Computed values

Au3Cu3Sn2 (Amm2) by DFT (PBE) → density of states within about 0.2 eV of the Fermi energy 0.265 states/eV per atom
Ga2SeS, sheet, +2% uniaxial strain along a shortest lattice vector by DFT (PBE) → energy relative to the unstrained structure 2.311 meV per atom, uniaxial stress (tension positive) 1.327 N/m, hole conductivity effective mass (directional harmonic mean) 3.150 m_e
CSiO4 (P321, #150) by DFT (r2SCAN) → density ρ 2.552 g/cm^3, mean nearest-neighbour (NN) spacing 1.472 Å, a-axis length 4.422 Å, unit-cell parameter c 7.999 Å, avg. NN distance at the C site (4 neighbors) 1.419 Å
HfMn3Fe3Ge6 (P2, #3), -2% [100] uniaxial strain by PET-OMat-S (machine-learned potential) → energy relative to the unstrained structure 4.035 meV per atom, σ (uniaxial, tension positive) -4.633 GPa